DFT results

Q: What does SOGGA give for AuCu3Pd2 (space group P4/mmm) (remark: doubtful: it includes the strain energy of another functional's geometry)?
A: The formation energy is -0.11 eV/atom.

Task: estimate the DFT-PBEsol result for the HfMgSb(001) surface (space group P4/nmm) (film thickness 7.3 Å).
Answer: work function 3.80 eV

Q: What does DFT-PBEsol give for Cu9HfMg2 (space group R-3m)?
A: The lattice constant a is 4.854 Å and the lattice constant c is 23.82 Å.

Task: estimate the MVS result for O12SrW4 (space group Im-3m).
Answer: density of states within about 0.4 eV of the Fermi level 0.140 states/eV per atom

Q: What does hybrid DFT (HSE06) give for the Ga2Mg4Sr(100) surface (space group Cmmm) (film thickness 4.5 Å) (remark: doubtful)?
A: The work function is 3.02 eV.

Task: estimate the rMS-RPBEl result for the C_O defect (site 1 of 4) in grossite (calcium dialuminate) (substitution level 1/28).
Answer: net spin moment of the cell 2.001 μB and largest spin moment on one atom 0.754 μB

Task: estimate the vdW-DF2 result for the (010) surface of YPtAl (space group Pnma) (4.4 Å film).
Answer: calculated band gap 0.00 eV

Task: estimate the HISS result for MgZrPtAg (space group F-43m).
Answer: density of states within about 0.4 eV of the Fermi level 0.504 states/eV per atom

Task: estimate the hybrid DFT (HSE06) result for MgPb4Se5 (space group I4).
Answer: calculated band gap 1.38 eV

Task: estimate the GFN1-xTB (tight binding) result for the Sn_Ge defect (site 3 of 6) in CGe6Si3 (space group Cm) (substitution level 1/18).
Answer: density of states within about 0.4 eV of the Fermi level 0.120 states/eV per atom

Task: estimate the DFT (r2SCAN) result for the Au_Cu defect in NiAs-type CuSn (substitution level 1/16).
Answer: lattice constant a 4.151 Å, lattice constant c 5.068 Å, mean distance from the doped site to its 8 nearest neighbours 2.750 Å and change in volume per atom 1.552 %

Task: estimate the DFT-PBEsol result for In3P2Sb (space group Cm).
Answer: volume 28.2 Å³/atom

Q: What does hybrid DFT (HSE06) give for the CoCu(10-11) surface (space group R-3m) (film thickness 6.4 Å)?
A: The net magnetic moment is 0.97 μB/atom.

Q: What does DFT-PBEsol give for Cu2Ga2MgSc (space group P-3m1)?
A: The lowest optical phonon at the zone centre (negative if imaginary) is 83.31 cm⁻¹.

Q: What does hybrid DFT (HSE06) give for CuPdSc2 (space group Fm-3m)?
A: The density of states within about 0.4 eV of the Fermi level is 0.543 states/eV per atom.

Q: What does HSE06+D3 give for a two-dimensional crystal of InS3Si (space group P-31m) (2 ML)?
A: The electron affinity is 4.20 eV.

Task: estimate the hybrid DFT (HSE06) result for the Ge_Zn defect in spinel zinc gallate (substitution level 1/4) (remark: doubtful: it includes the strain energy of another functional's geometry).
Answer: substitution energy 2.98 eV

Task: estimate the hybrid DFT (HSE06) result for the Fe3Ni(0001) surface (space group R-3m) (film thickness 4.8 Å) (remark: doubtful: it includes the strain energy of another functional's geometry).
Answer: surface energy 2.29 J/m2

Q: What does DFT (r2SCAN) give for the As_Te defect (site 1 of 2) in InSbTe2 (space group R3m) (substitution level 1/14) (remark: doubtful)?
A: The substitution energy is 0.45 eV.

Q: What does hybrid DFT (HSE06) give for AsRhZr (space group F-43m)?
A: The longitudinal speed of sound in a polycrystal is 5.640 km/s, the transverse speed of sound in a polycrystal is 2.898 km/s and the elastic Debye temperature is 366.1 K.

Task: estimate the DFT-PBEsol result for the Va_Mg^{0} defect in ordered Mg0.5Cd0.5O (space group I-42d) (supercell size: 32 atoms) (remark: doubtful).
Answer: calculated widest gap near the Fermi level 0.950 eV

Task: estimate the SevenNet-0 (machine-learned potential) result for the Pt2Ta(001) surface (space group Pnma) (film thickness 4.3 Å).
Answer: surface energy 1.48 J/m2

Q: What does PET-OMat-S (machine-learned potential) give for Al5Co2CuPtRu (space group Cm)?
A: The transverse speed of sound in a polycrystal is 3.091 km/s and the elastic Debye temperature is 424.8 K.

Q: What does DFT (r2SCAN) give for a (010) slab of lead dioxide (PbO2) (space group Pnnm) (film thickness 12.5 Å)?
A: The surface energy is 0.95 J/m2.

Task: estimate the v2-sregTM result for the (010) surface of Sr3SSe2 (space group Immm) (9.2 Å film).
Answer: ionization energy 4.62 eV

Task: estimate the DFT-PBEsol result for the (010) surface of Rh2B (space group Pnma) (3.8 Å film).
Answer: density of states within about 0.2 eV of the Fermi level 1.438 states/eV per atom

Q: What does rMS-RPBEl give for K substituting for Sr in Ruddlesden-Popper Sr2TiO4 (space group I4/mmm) (1 in 10)?
A: The net spin moment of the cell is 1 μB and the largest spin moment on one atom is 0.111 μB.

Q: What does MS1 give for a neutral Zn vacancy (next to 2 Ni and 8 Zn) in YNiZn11 (space group P-1) (26-atom cell)?
A: The density of states within about 0.4 eV of the Fermi level is 0.385 states/eV per atom.

Q: What does hybrid DFT (HSE06) give for Ir5Nb4V (space group P4/mmm)?
A: The calculated band gap is 0.00 eV.

Q: What does DFT (LDA) give for the Au3Pt(11-20) surface (space group R-3m) (film thickness 5.7 Å) (remark: doubtful: it includes the strain energy of another functional's geometry)?
A: The surface energy is 1.98 J/m2.

Q: What does r²SCAN+rVV10+SOC give for the Rh4Sc4Y5(110) surface (space group I4/m) (film thickness 8.3 Å) (remark: doubtful: it includes the strain energy of another functional's geometry)?
A: The surface energy is 1.36 J/m2.

Q: What does r²SCAN+SOC give for Al4CoPt2 (space group R-3m) (remark: doubtful: the average over energy may be far from the value at the Fermi level itself, and can even change the other way)?
A: The density of states within about 0.2 eV of the Fermi level is 0.154 states/eV per atom.